DFT results

AgZnSn [F-43m] was studied in PET-OMAD-S (machine-learned potential), where its ΔHf equals 0.0 eV atom⁻¹.
Nb5Sn [Cmmm] was studied in r²SCAN, where its lowest optical phonon frequency at Γ (imaginary shown as negative) equals 93.04 1/cm.
C2 Nb1 Ta2 [R3̄m] was studied in MACE-MPA-0 (machine-learned potential), where its Voigt–Reuss–Hill shear modulus equals 162.2 GPa, its modulus of elasticity (Hill average) equals 413.8 GPa, its elastic stiffness coefficient c11 equals 535.5 GPa, its elastic stiffness coefficient c12 equals 161.1 GPa, its elastic stiffness coefficient c13 equals 202.7 GPa and its elastic stiffness coefficient c33 equals 568.8 GPa.
Bi1 K1 Na2 [Fm3̄m] (constrained to the KNa₂Sb lattice) was studied in LDA, where its Voigt–Reuss–Hill shear modulus equals 17.58 GPa, its modulus of elasticity (Hill average) equals 43.23 GPa, its elastic stiffness coefficient c11 equals 41.82 GPa, its elastic stiffness coefficient c12 equals 19.08 GPa and its elastic stiffness coefficient c44 equals 23.54 GPa.